Simulation summary

Within the Bethe-Salpeter equation (on r²SCAN's bands), VNCl$_4$ (P$\bar{1}$, triclinic) is found to have an E(S$_1$) − E(T$_1$) of 253.5 meV, a lowest singlet exciton binding energy from the Bethe–Salpeter equation of 1.649 eV and an energy of the first bright exciton relative to the lowest singlet exciton of 1109 meV.
Within the Bethe-Salpeter equation (on r²SCAN's bands), oxygen difluoride (OF$_2$) (Pnma, orthorhombic) is found to have an E(S$_1$) − E(T$_1$) of 1383.2 meV and a lowest singlet exciton binding energy from the Bethe–Salpeter equation of 6.397 eV.